First-principles data

Crystal & Space group & Method & Remark & Result \\
\hline
MgZnGa6 & P4/mmm & DFT (r2SCAN) & - & average QTAIM charge of Mg 1.56 e; average QTAIM charge of Zn 0.13 e; average QTAIM charge of Ga -0.28 e \\
Sc2FeRh & P4/mmm, #123 & DFT (r2SCAN) & - & electronic DOS at the Fermi energy 0.85 per eV per atom \\
V2RhIr5 & Amm2, #38 & DFT (r2SCAN) & - & ⟨V_Bader⟩(V) 8.5 Å^3; ⟨V_Bader⟩(Rh) 13.9 Å^3; ⟨V_Bader⟩(Ir) 15.8 Å^3 \\
C12H10Cl2CuN2O5 & P-1, #2 & r2SCAN+rVV10 & - & calculated band gap 1.48 eV \\
FeCoAl2 & I4/mmm, #139 & DFT (r2SCAN) & metallic, and in good metals electrons carry most of the heat & Pugh ratio (K/G) 1.42; longitudinal wave velocity 7.20 km s⁻¹; transverse elastic wave velocity vt 4.34 km s⁻¹; average speed of sound 4.80 km s⁻¹; Debye temperature (ΘD) 626 K; κL,min 1.7 W/m-K \\
TbCo2In & Pmma & DFT (r2SCAN) & - & calculated density 8.96 g/cm3 \\
Mo3SeCl7 & Cm, #8 & r2SCAN+U+rVV10 & - & ΔHf -1.02 eV atom⁻¹ \\
Cs2Bi2NpS6 & C2/m, #12 & r2SCAN+rVV10 shifted to the HSE06 gap & - & refractive index in the long-wavelength limit 2.42; electronic dielectric constant 5.88; optical constant n at 589 nm 2.59; static electronic birefringence 0.231; birefringence value (Δn) at λ = 589 nm 0.309; direct absorption edge (α = 1 μm⁻¹) 2.57 eV \\
Rb4B9S9 & P-1 & DFT (r2SCAN) & - & C44 8.4 GPa; C55 5.2 GPa; C66 8.0 GPa; C14 1.2 GPa; C15 -0.3 GPa; C16 2.5 GPa \\
AcCuOsO6 & P1, #1 & DFT (r2SCAN) & - & ΔHf -1.75 eV atom⁻¹ \\
K2ZrSe3 & Cmcm, #63 & r2SCAN+rVV10 shifted to the HSE06 gap & - & refractive index in the long-wavelength limit 2.25; electronic dielectric constant 5.07; optical constant n at 589 nm 2.66; static electronic birefringence 0.229; birefringence value (Δn) at λ = 589 nm 0.900; direct absorption edge (α = 1 μm⁻¹) 2.01 eV \\
PdIn6Bi2 & P-62m, #189 & r2SCAN+rVV10 & - & calculated band gap 0.00 eV \\
Rb2Hg3Cl8 & C2/m, #12 & r2SCAN+rVV10 & - & average QTAIM charge of Rb 0.88 e; average QTAIM charge of Hg 0.90 e; average QTAIM charge of Cl -0.56 e \\
CrVSe4 & P2/m, #10 & r2SCAN+rVV10 & metallic, and in good metals electrons carry most of the heat & Pugh ratio (K/G) 1.84; longitudinal wave velocity 3.34 km s⁻¹; transverse elastic wave velocity vt 1.88 km s⁻¹; average speed of sound 2.09 km s⁻¹; Debye temperature (ΘD) 226 K; κL,min 0.52 W/m-K \\
La5InAl4 & P4/mmm, #123 & DFT (r2SCAN) & - & interband part of Im ε(ω) at a photon energy of 3 eV 9.9; interband part of Im ε(ω) at a photon energy of 5 eV 4.8 \\
Pd5Pt6Sb & Immm, #71 & DFT (r2SCAN) & - & Sb 5p PDOS per atom integrated over occupied states 3.0; antimony 5p band centre (filled states only, Fermi level at zero) -5.54 eV \\
CsRhF5 & Imma, #74 & r2SCAN shifted to the HSE06 gap & - & calculated E_onset − Eg 0.70 eV; direct absorption edge (α = 10 μm⁻¹) 3.39 eV; direct-transition absorption coefficient α(589 nm) 0.00 per μm; ideal solar conversion efficiency of a 0.5 micron thick PV cell without phonon-assisted absorption 2.1 % \\
Ca3InSb2N & Immm, #71 & r2SCAN+rVV10 & - & closest In–N contact distance 2.30 Å; closest Ca–N contact distance 2.35 Å; closest Ca–Sb contact distance 3.20 Å \\
NaUCl6 & C2/m, #12 & r2SCAN+rVV10 & - & effective mass of electrons 8.10 m_e \\
Sr3In3Ga8 & Immm, #71 & DFT (r2SCAN) & - & absorption cross section per unit volume of a small sphere in water from 400 to 700 nm 12 μm²/μm³; absorption cross section per unit volume of a small sphere in water from 700 to 1350 nm 4.3 μm²/μm³ \\
Y2RhPd3Ge4 & P-4m2, #115 & DFT (r2SCAN) & - & C11 166 GPa; C12 101 GPa; C13 124 GPa; C33 169 GPa; C44 40.1 GPa; C66 51.6 GPa \\
Ni12GaGe3 & P4/mmm, #123 & DFT (r2SCAN) & - & total magnetic moment per atom 0.10 Bohr magnetons per atom \\
LaVFe11 & Imm2, #44 & DFT (r2SCAN) & - & electronic DOS at the Fermi energy 0.50 per eV per atom \\
AgPd2Rh3Se8 & R3m, #160 & DFT (r2SCAN) & - & ρλ figure of merit along the worst transport axis 29.8 ×10⁻¹⁶ Ω m² \\